First-principles data

crystal  space group  case  theory  remark  result
monoclinic hafnia  No. 14  complex formed by the O vacancy and N at the O position (V_O–N_O), 4-fold Hf-coordinated O site (mean distance 2.20 Å) and 3-fold Hf-coordinated O site (mean distance 2.08 Å), total magnetic moment 1 μB for q = +2 and 0 μB for q = +1, metastable configuration for q = +2  r2SCAN + one-dimensional multiphonon theory with HSE06 coupling  one charge is never the lowest (negative U); the host also self-traps holes; from an extrapolated curve; such values missed their lab check badly, and real capture can be far faster  hole capture cross-section σp at 300 K via direct multiphonon emission, defect charge q = +1 before capture 1.6e-20 cm²
4H-silicon carbide  No. 186  complex formed by F in an interstitial position and Si on the C site (Fᵢ–Si_C), k-type C site, M = 1 μB (q = +2), M = 0 μB (q = +1), metastable structure at q = +1  HSE06 + one-dimensional multiphonon theory  one charge is never the lowest (negative U); the carrier changes its orbital on the way; from an extrapolated curve; other routes probably dominate; such values missed their lab check badly, and real capture can be far faster  direct multiphonon-emission cross section for conduction-band electron capture at 300 K, q = +2 6e-23 cm²; direct multiphonon-emission cross section for conduction-band electron capture at 150 K, q = +2 1.9e-24 cm²; direct multiphonon-emission cross section for conduction-band electron capture at 450 K, q = +2 2.3e-21 cm²; nonradiative electron capture coefficient at 300 K, direct multiphonon emission, for a center initially in charge state +2 1.2e-15 cm³/s; local Arrhenius activation energy of the electron-capture cross-section σn at about 300 K, trap charge +2 before capture 0.20 eV
diamond cubic silicon  -  complex formed by O in an interstitial position and a Zn substitutional (Oᵢ–Zn_Si), overall spin moment 0 μB when the defect charge is 0, 1 μB when it is -1, metastable arrangement when it is 0  DD-r2SCAN + one-dimensional multiphonon theory with HSE06 coupling  from an extrapolated curve; such values missed their lab check badly, and real capture can be far faster  direct multiphonon-emission cross section for conduction-band electron capture at 300 K, q = 0 7.1e-15 cm²
wurtzite aluminum nitride  -  complex formed by the N vacancy and Zn at the Al position (V_N–Zn_Al), net spin moment: 0 μB for charge +2, 1 μB for charge +1  DD-r2SCAN + one-dimensional multiphonon theory with HSE06 coupling  such values missed their lab check badly, and real capture can be far faster  hole capture cross-section σp at 300 K via direct multiphonon emission, defect charge q = +1 before capture 1.9e-19 cm²
InGaZnO₄ (IGZO)  No. 10  complex formed by F in an interstitial position and Li at the Zn position (Fᵢ–Li_Zn), ordered-cation model, N↑ − N↓ equivalent to 4 μB at q = +2 and 3 μB at q = +1  DD-r2SCAN + one-dimensional multiphonon theory with HSE06 coupling  the same atoms are lower as another defect; from an extrapolated curve; such values missed their lab check badly, and real capture can be far faster  hole capture cross-section σp at 300 K via direct multiphonon emission, defect charge q = +1 before capture 3e-18 cm²
wurtzite gallium(III) nitride  No. 186  complex formed by interstitial N and Ge at the Ga position (Nᵢ–Ge_Ga), net spin moment: 1 μB for charge +1, 0 μB for charge 0  HSE06 + one-dimensional multiphonon theory  the carrier changes its orbital on the way; other routes probably dominate; such values missed their lab check badly, and real capture can be far faster  direct multiphonon-emission cross section for conduction-band electron capture at 300 K, q = +1 1.8e-17 cm²; direct multiphonon-emission cross section for conduction-band electron capture at 150 K, q = +1 1.4e-17 cm²; direct multiphonon-emission cross section for conduction-band electron capture at 450 K, q = +1 2.7e-17 cm²; nonradiative electron capture coefficient at 300 K, direct multiphonon emission, for a center initially in charge state +1 4.7e-10 cm³/s; local Arrhenius activation energy of the electron-capture cross-section σn at about 300 K, trap charge +1 before capture 0.02 eV